Computed values

Q: What does rMS-RPBEl give for MoAu4 (C2/m) (under biaxial strain of +2% in the (010) plane, other dimensions fixed)?
A: The total magnetic moment per atom is 0.00 μ_B/atom.

Task: estimate the HSE06+D3(BJ) result for C5H5N3O (P-1) (at 8 GPa).
Answer: calculated direct band gap 3.394 eV

Q: What does DFT-PBEsol give for Cd5ZnSSe5 (P3m1) (under biaxial strain of -3% in the (0001) plane, other dimensions fixed) (remark: doubtful: two programs disagree under PBEsol)?
A: The E_strained − E_unstrained is 19.58 meV atom⁻¹.

Q: What does DFT-r2SCAN give for MnMoF6 (P63/mmc)?
A: The total magnetic moment per atom is 0.88 μ_B/atom.

Q: What does DFT-HSE06 give for LuAu2 (P6/mmm)?
A: The volume is 21.1 Å^3/atom.

Q: What does r2SCAN+rVV10 give for TiMo2 (P63/mmc) (on the lattice of TiCr2)?
A: The electronic DOS in a window of about ±0.4 eV centered on the Fermi energy is 0.658 states/eV per atom.

Task: estimate the rSCAN result for MgBe3Se4 (P-43m).
Answer: average electron effective mass 0.40 m₀

Task: estimate the DFT-r2SCAN result for MnGeO3 (C2/c) (no spin).
Answer: ρ_calc 4.923 g/cm^3 and avg. NN distance r_NN 1.860 Å
Measurements on MnGeO3 (orthopyroxene, Pbca) find a density of 4.777 g/cm³ (calculated from lattice constants, X-ray diffraction).